First-principles data

ωB97M-V/SMD//B3LYP-D4 run on H2O2-induced Ge-O bond rupture in Ge(OH)F2-OSiH3 in water, without breaking the O-O bond of H2O2, a cluster model of SiGe's oxide, microsolvated by 3 extra waters, 1 mol/L etchant, associative route (remark: this method missed its lab check) finished: Gibbs energy of the fourth intermediate relative to the separated reactants (adduct, 25 °C) = 14.9 kJ/mol, Gibbs energy of the fifth transition state relative to the separated reactants (Ge-O breaks, 25 °C) = 32.2 kJ/mol, Gibbs energy of the product complex relative to the separated reactants (25 °C) = 21.8 kJ/mol
ωB97M-V/C-PCM//B3LYP-D4 run on aqueous cleavage of the Si-O bond of Si(OH)3-OAl(OH)3⁻ (a cluster model of a silicate of Al) by HF with H3O⁺, 3 more waters included explicitly, 1 mol dm⁻³ etchant with its components already associated, proceeds associatively (remark: this method missed its lab check; includes the metal's uptake of water; the metal may hold too few waters; forms with a further bridge, which can be much lower, were left out) finished: Gibbs energy of the fourth intermediate relative to the separated reactants (adduct, 25 °C) = -48.1 kJ/mol, Gibbs energy of the product complex relative to the separated reactants (25 °C) = -60.9 kJ/mol
ωB97M-V/SMD//B3LYP-D4 run on aqueous cleavage of the Si-N bond of Si(SiH3)2(NH2)-NHSiH3 (a cluster model of silicon-rich nitride) by water (helped by H3PO4), microsolvated by 3 extra waters, 1 mol/L etchant, associative route (remark: this method missed its lab check) finished: Gibbs energy of the fourth intermediate relative to the separated reactants (adduct, 25 °C) = -11.0 kJ/mol, Gibbs energy of the fifth transition state relative to the separated reactants (Si-O breaks, 25 °C) = 10.5 kJ/mol, Gibbs energy of the fifth intermediate relative to the separated reactants (adduct, 25 °C) = -10.3 kJ/mol, Gibbs energy of the product complex relative to the separated reactants (25 °C) = -25.8 kJ/mol